Computed values

Crystal  Space group  Case  Method  Result
monoclinic Cu2B2S3Se  No. 7  uniaxially strained by +3% along [100]  PET-MAD-S 1.6 (machine-learned potential)  total energy per atom referenced to zero strain 6.203 meV/atom; uniaxial normal stress (compression negative) 4.597 GPa
Ba4Al  I4/m  on the lattice of Ba4Ga  PBEsol  bulk elastic modulus 13 GPa
PbZn2O3  Immm  -  HSE06  electron band mass 0.81 m_e
rhombohedral SrGa2PtO6  No. 148  -  PBEsol  second-order elastic constant C13 51.85 GPa; second-order elastic constant C33 153.3 GPa; second-order elastic constant C44 29.66 GPa; optical transition energy (median) 6.923 eV; Voigt-Reuss-Hill Poisson ratio ν_VRH 0.294; aggregate compressional wave velocity V_P 5.390 km s⁻¹